Simulation summary

Ba<sub>3</sub>Sr<sub>2</sub>Nb<sub>4</sub>O<sub>15</sub> [P3m1, no. 156] was studied in PBEsol (remark: doubtful: the cell and its end members may not have kept one structure), where its mixing energy relative to Ba<sub>5</sub>Nb<sub>4</sub>O<sub>15</sub> and Sr<sub>5</sub>Nb<sub>4</sub>O<sub>15</sub> in the P-3m1 structure equals 7.834 meV atom⁻¹.